We ran HSE06 on a Ga dangling bond with two Sb and one O back-bond near the Al2O3/Ga-terminated GaSb(001) interface (0.0 Å into the GaSb from interface 1, its upper cation-terminated (001) face against Al2O3) (remark: one site in one model; this method failed its lab check on Si and SiC) and found that its depth of the (+1/-1) level below the GaSb conduction band minimum is 0.19 eV, its E_t − E_v (+1/-1), a-Al2O3 is 3.44 eV and its (+1/-1) charge transition level below the CBM of amorphous Al2O3 is 1.99 eV.